compound & system & functional & remark & segregation energy from its most stable form, which pushes one Co off its site into an interstice, in bulk CoSi2 (negative if bound) (most stable site) [eV] \\
\hline
interstitial F at the Σ9 (221)[1-10] symmetric tilt grain boundary in fluorite CoSi2 & 1 solute atom per 1.27 nm² & DFT-r2SCAN & not checked against measurements; the two sides sheared, so it depends on the coverage & -0.38 \\